{"formula": "BaCu8P4", "sg": "I4/m", "case": "Ba–Cu antisite pair, charge: 0", "xc": "r²SCAN", "remark": "ends as another defect, in which an exchanged atom lies far from the site that it was given", "close anti-site pair energy [eV]": 4.08}
{"formula": "MgSeO4", "sg": "Cmcm", "case": "O and Se on each other's sites, charge: 0", "xc": "r²SCAN", "remark": "ends as another defect, in which an exchanged atom lies far from the site that it was given", "close anti-site pair energy [eV]": 6.55}
{"formula": "CaLu2O4", "sg": "Pnma", "case": "Ca–Lu antisite pair, charge: 0", "xc": "r²SCAN", "close anti-site pair energy [eV]": 0.76}
{"formula": "BeCdSn2P4", "sg": "I-4", "case": "Be–Cd antisite pair, charge: 0", "xc": "r²SCAN", "close anti-site pair energy [eV]": 0.15}
{"formula": "BiInO2", "sg": "P6_3/mmc", "case": "Bi–In antisite pair, charge: 0", "xc": "r²SCAN", "close anti-site pair energy [eV]": 1.56}
{"formula": "Pd7Se2", "sg": "P2_1/c", "case": "Pd–Se antisite pair, charge: 0", "xc": "r²SCAN", "close anti-site pair energy [eV]": 1.31}
{"formula": "SrNi2P2", "sg": "I4/mmm", "case": "Ni and Sr on each other's sites, charge: 0", "xc": "r²SCAN", "remark": "ends as another defect, in which an exchanged atom lies far from the site that it was given", "close anti-site pair energy [eV]": 4.77}
{"formula": "Zr3Cu4Si4", "sg": "Immm", "case": "Cu–Si antisite pair, charge: 0", "xc": "r²SCAN", "close anti-site pair energy [eV]": 1.29}
{"formula": "Au3Zn", "sg": "Cmce", "case": "Au and Zn on each other's sites, charge: 0", "xc": "r²SCAN", "close anti-site pair energy [eV]": 0.38}
{"formula": "ordered Mg0.8Hg0.2S", "sg": "R3m", "case": "Hg–Mg antisite pair, charge: 0", "xc": "r²SCAN", "close anti-site pair energy [eV]": -0.11}
{"formula": "monoclinic Ta6S", "case": "S–Ta antisite pair, charge: 0", "xc": "r²SCAN", "close anti-site pair energy [eV]": 2.42}
{"formula": "Co2MnSn", "sg": "Fm-3m", "case": "Co and Mn on each other's sites, charge: 0", "xc": "r²SCAN", "close anti-site pair energy [eV]": 0.79}
{"formula": "β-V3S", "case": "S–V antisite pair, charge: 0", "xc": "r²SCAN", "close anti-site pair energy [eV]": 3.38}
{"formula": "garnet-type Ca3In2Si3O12", "case": "Ca–In antisite pair, charge: 0", "xc": "r²SCAN", "close anti-site pair energy [eV]": 1.64}
{"formula": "ψ-Au3In2", "case": "Au–In antisite pair, charge: 0", "xc": "r²SCAN", "close anti-site pair energy [eV]": 0.50}
{"formula": "HfTe5 (hafnium pentatelluride)", "sg": "Cmcm", "case": "Hf–Te antisite pair, charge: 0", "xc": "r2SCAN+rVV10", "close anti-site pair energy [eV]": 2.60}
{"formula": "corundum-type Mg4Nb2O9", "case": "Mg–Nb antisite pair, charge: 0", "xc": "r²SCAN", "close anti-site pair energy [eV]": 1.82}
{"formula": "delafossite YCuO2", "sg": "R-3m", "case": "Cu–Y antisite pair, charge: 0", "xc": "r²SCAN", "remark": "ends as another defect, in which an exchanged atom lies far from the site that it was given", "close anti-site pair energy [eV]": 3.06}
{"formula": "Sc3IrC4", "sg": "Immm", "case": "Ir–Sc antisite pair, charge: 0", "xc": "r²SCAN", "close anti-site pair energy [eV]": 3.52}
{"formula": "ZnMn2S4", "sg": "Fd-3m", "case": "Mn–Zn antisite pair, charge: 0", "xc": "r²SCAN", "close anti-site pair energy [eV]": 0.60}
{"formula": "BaNb2V2O11", "sg": "R-3m", "case": "Nb and V on each other's sites, charge: 0", "xc": "r²SCAN", "close anti-site pair energy [eV]": 1.58}
{"formula": "La6Pd13Zn4", "sg": "Im-3m", "case": "Pd–Zn antisite pair, charge: 0", "xc": "r²SCAN", "close anti-site pair energy [eV]": 0.91}
{"formula": "Ni21Zn2B20", "sg": "I4/mmm", "case": "B–Ni antisite pair, charge: 0", "xc": "r²SCAN", "close anti-site pair energy [eV]": 1.47}
{"formula": "Ba3NiO4", "sg": "R-3", "case": "Ba–Ni antisite pair, charge: 0", "xc": "r2SCAN+U", "remark": "ends as another defect, in which an exchanged atom lies far from the site that it was given", "close anti-site pair energy [eV]": 2.64}
{"formula": "SrCu2O3", "sg": "Cmmm", "case": "Cu–Sr antisite pair, charge: 0", "xc": "r²SCAN", "remark": "ends as another defect, in which an exchanged atom lies far from the site that it was given", "close anti-site pair energy [eV]": 2.66}
{"formula": "ZrMnP", "sg": "Pnma", "case": "Mn–Zr antisite pair, charge: 0", "xc": "r²SCAN", "close anti-site pair energy [eV]": 2.82}
{"formula": "EuZn5", "sg": "P6/mmm", "case": "Eu–Zn antisite pair, charge: 0", "xc": "r²SCAN", "close anti-site pair energy [eV]": 3.02}
{"formula": "alpha-silver gallium oxide", "case": "Ag–Ga antisite pair, charge: 0", "xc": "r²SCAN", "close anti-site pair energy [eV]": 5.32}
{"formula": "SrCo2Ge2", "sg": "I4/mmm", "case": "Co–Ge antisite pair, charge: 0", "xc": "r²SCAN", "close anti-site pair energy [eV]": 2.48}
{"formula": "Heusler YPd2In", "case": "In–Y antisite pair, charge: 0", "xc": "r²SCAN", "close anti-site pair energy [eV]": 1.22}
{"formula": "brucite magnesium hydroxide", "case": "H–O antisite pair, charge: 0", "xc": "r2SCAN+rVV10", "close anti-site pair energy [eV]": 5.84}
{"formula": "stannite Cu2HgSiTe4", "sg": "I-42m", "case": "Cu–Hg antisite pair, charge: 0", "xc": "r2SCAN+rVV10", "close anti-site pair energy [eV]": 0.31}